Task: estimate the DFT-r2SCAN result for a Ga atom (bonded to 4 O; 3.98 Å from the defect) at an O vacancy (charge 0; the missing O was bonded to 3 Ga; nearest metals Ga at 1.2 Å, Ga at 1.7 Å, Ga at 2.6 Å, Ga at 3.1 Å and Ga at 3.1 Å) in amorphous Ga-Zn oxide (Ga:Zn = 5:1) (remark: not checked against measurements; a learned potential made the glass; includes a lasting rearrangement of the glass; with the core hole its sign may differ).
Answer: initial-state Ga 1s binding-energy shift (relative to its element's mean in the defect-free film) -0.06 eV and initial-state Ga 1s binding-energy shift (relative to the same atom without the defect) 0.10 eV

Q: What does DFT-r2SCAN give for a Ga atom (bonded to 5 O; 3.34 Å from the defect) at interstitial H (charge -1; as a hydroxyl; nearest metals Ga at 2.3 Å, Ga at 2.5 Å, In at 2.6 Å, Ga at 2.6 Å and In at 2.9 Å) in amorphous oxide of In and Ga in the atomic ratio 1:1 (remark: not checked against measurements; a learned potential made the glass; metals trap two of the electrons, and in HSE06 such forms are almost never as stable as charge +1; includes a lasting rearrangement of the glass; without the cell's charged background, about 0.2 eV higher per unit of positive charge; with the core hole its sign may differ)?
A: The initial-state Ga 1s binding-energy shift (relative to its element's mean in the defect-free film) is 0.03 eV and the initial-state Ga 1s binding-energy shift (relative to the same atom without the defect) is 0.14 eV.

Q: What does DFT-r2SCAN give for a Ga atom (neighbours O at 1.82, 1.82 and 1.86 Å; H at 1.58 Å; nearest metal In at 2.90 Å; 1.58 Å from the defect) at an O vacancy holding two H (charge 0; as two H on metals; the missing O was bonded to 2 In and 1 Ga; nearest metals Ga at 2.0 Å, In at 2.0 Å, In at 2.2 Å, Ga at 3.2 Å and Ga at 3.4 Å) in a-InGaZnO (In:Ga:Zn = 3:2:1) (remark: not checked against measurements; a learned potential made the glass; with the core hole its sign may differ)?
A: The initial-state Ga 1s binding-energy shift (relative to its element's mean in the defect-free film) is 0.07 eV and the initial-state Ga 1s binding-energy shift (relative to the same atom without the defect) is 0.11 eV.

Task: estimate the DFT-r2SCAN result for a Ga atom (bonded to 4 O; 3.99 Å from the defect) at an O vacancy holding one H (charge +1; as H on metal; the missing O was bonded to 1 In, 2 Ga and 1 Zn; nearest metals Ga at 2.0 Å, Zn at 2.1 Å, In at 2.3 Å, Ga at 2.4 Å and Ga at 3.4 Å) in a-InGaZnO (In:Ga:Zn = 2:3:1) (remark: not checked against measurements; a learned potential made the glass; includes a lasting rearrangement of the glass; without the cell's charged background, about 0.2 eV higher per unit of positive charge; with the core hole its sign may differ).
Answer: initial-state Ga 1s binding-energy shift (relative to its element's mean in the defect-free film) -0.49 eV and initial-state Ga 1s binding-energy shift (relative to the same atom without the defect) 0.09 eV

Q: What does DFT-r2SCAN give for a Ga atom (bonded to 4 O; to 5 O without the defect; 3.80 Å from the defect) at an O vacancy holding one H (charge +1; as H on metal; the missing O was bonded to 1 In and 2 Ga; nearest metals Ga at 1.8 Å, In at 2.3 Å, Ga at 3.0 Å, Ga at 3.6 Å and Ga at 3.7 Å) in amorphous oxide of In and Ga in the atomic ratio 1:5 (remark: not checked against measurements; a learned potential made the glass; includes a lasting rearrangement of the glass; without the cell's charged background, about 0.2 eV higher per unit of positive charge; with the core hole its sign may differ)?
A: The initial-state Ga 1s binding-energy shift (relative to its element's mean in the defect-free film) is -0.25 eV and the initial-state Ga 1s binding-energy shift (relative to the same atom without the defect) is -0.27 eV.

Q: What does DFT-r2SCAN give for a Ga atom (bonded to 4 O; 3.01 Å from the defect) at interstitial H (charge +1; as a hydroxyl; nearest metals Ga at 2.4 Å, Ga at 2.5 Å, Ga at 3.0 Å, Ga at 3.1 Å and Ga at 3.2 Å) in Ga2O3 in the amorphous phase (remark: not checked against measurements; a learned potential made the glass; without the cell's charged background, about 0.2 eV higher per unit of positive charge; with the core hole its sign may differ)?
A: The initial-state Ga 1s binding-energy shift (relative to its element's mean in the defect-free film) is 0.05 eV and the initial-state Ga 1s binding-energy shift (relative to the same atom without the defect) is 0.14 eV.

Task: estimate the DFT-r2SCAN result for a Ga atom (bonded to 5 O; 3.58 Å from the defect) at interstitial H (charge -1; as H on metal; nearest metals Ga at 1.7 Å, Ga at 1.9 Å, In at 3.3 Å, Ga at 3.4 Å and Ga at 3.4 Å) in amorphous oxide of In and Ga in the atomic ratio 1:2 (remark: not checked against measurements; a learned potential made the glass; usually not the lowest form at this charge; without the cell's charged background, about 0.2 eV higher per unit of positive charge; with the core hole its sign may differ).
Answer: initial-state Ga 1s binding-energy shift (relative to its element's mean in the defect-free film) 0.14 eV and initial-state Ga 1s binding-energy shift (relative to the same atom without the defect) 0.01 eV

Q: What does DFT-r2SCAN give for a Ga atom (bonded to 5 O; 3.35 Å from the defect) at interstitial H (charge -1; as H on metal; nearest metals Ga at 1.7 Å, Zn at 1.8 Å, Ga at 2.8 Å, Ga at 3.0 Å and Ga at 3.1 Å) in a-InGaZnO (In:Ga:Zn = 1:4:1) (remark: not checked against measurements; a learned potential made the glass; usually not the lowest form at this charge; without the cell's charged background, about 0.2 eV higher per unit of positive charge; with the core hole its sign may differ)?
A: The initial-state Ga 1s binding-energy shift (relative to its element's mean in the defect-free film) is -0.32 eV and the initial-state Ga 1s binding-energy shift (relative to the same atom without the defect) is -0.09 eV.

Q: What does DFT-r2SCAN give for a Ga atom (bonded to 4 O; 3.85 Å from the defect) at an O vacancy with two H 2.2 and 4.7 Å away (charge +2; as one H on metal and a hydroxyl; the missing O was bonded to 2 In, 1 Ga and 1 Zn; the metals nearest to the vacant site are Zn at 2.0 Å, Ga at 2.1 Å, In at 2.5 Å, In at 2.9 Å and Ga at 3.2 Å) in a-InGaZnO (In:Ga:Zn = 1:2:1) (remark: not checked against measurements; a learned potential made the glass; without the cell's charged background, about 0.2 eV higher per unit of positive charge; with the core hole its sign may differ)?
A: The initial-state Ga 1s binding-energy shift (relative to its element's mean in the defect-free film) is -0.13 eV and the initial-state Ga 1s binding-energy shift (relative to the same atom without the defect) is -0.12 eV.

Task: estimate the DFT-r2SCAN result for a Ga atom (with a share of the trapped electrons; neighbours O at 1.87, 1.90 and 1.93 Å; nearest metal Ga at 2.46 Å; 3.48 Å from the defect) at an O vacancy holding one H (charge -1; as H on metal; the missing O was bonded to 2 Ga and 1 Zn; nearest metals Ga at 1.6 Å, Zn at 1.8 Å, Ga at 3.1 Å, Zn at 3.4 Å and Ga at 3.5 Å) in amorphous oxide of Ga and Zn in the atomic ratio 2:1 (remark: not checked against measurements; a learned potential made the glass; metals trap two of the electrons; without the cell's charged background, about 0.2 eV higher per unit of positive charge; with the core hole its sign may differ).
Answer: initial-state Ga 1s binding-energy shift (relative to its element's mean in the defect-free film) -0.23 eV and initial-state Ga 1s binding-energy shift (relative to the same atom without the defect) -0.19 eV

Q: What does DFT-r2SCAN give for a Ga atom (bonded to 4 O; 3.38 Å from the defect) at an O vacancy holding two H (charge 0; as two H on metals; the missing O was bonded to 2 Ga and 1 Zn; nearest metals Ga at 1.8 Å, Zn at 2.0 Å, Ga at 2.8 Å, Zn at 3.2 Å and Zn at 3.3 Å) in amorphous oxide of Ga and Zn in the atomic ratio 1:5 (remark: not checked against measurements; a learned potential made the glass; includes a lasting rearrangement of the glass; with the core hole its sign may differ)?
A: The initial-state Ga 1s binding-energy shift (relative to its element's mean in the defect-free film) is 0.35 eV and the initial-state Ga 1s binding-energy shift (relative to the same atom without the defect) is 0.21 eV.

Task: estimate the DFT-r2SCAN result for a Ga atom (bonded to 5 O; 3.49 Å from the defect) at interstitial H (charge -1; as H on metal; nearest metals Zn at 1.6 Å, Zn at 2.2 Å, Zn at 2.4 Å, Zn at 2.8 Å and Ga at 2.8 Å) in amorphous oxide of Ga and Zn in the atomic ratio 1:1 (remark: not checked against measurements; a learned potential made the glass; usually not the lowest form at this charge; includes a lasting rearrangement of the glass; without the cell's charged background, about 0.2 eV higher per unit of positive charge; with the core hole its sign may differ).
Answer: initial-state Ga 1s binding-energy shift (relative to its element's mean in the defect-free film) 0.18 eV and initial-state Ga 1s binding-energy shift (relative to the same atom without the defect) 0.08 eV

Q: What does DFT-r2SCAN give for a Ga atom (bonded to 4 O; 3.54 Å from the defect) at an O vacancy holding one H (charge +1; as H on metal; the missing O was bonded to 1 In, 1 Ga and 1 Zn; nearest metals Ga at 1.9 Å, Zn at 1.9 Å, In at 2.2 Å, Ga at 3.5 Å and Ga at 3.5 Å) in amorphous InGaZnO4 quenched at 3 K/ps (remark: not checked against measurements; a learned potential made the glass; without the cell's charged background, about 0.2 eV higher per unit of positive charge; with the core hole its sign may differ)?
A: The initial-state Ga 1s binding-energy shift (relative to its element's mean in the defect-free film) is -0.06 eV and the initial-state Ga 1s binding-energy shift (relative to the same atom without the defect) is 0.05 eV.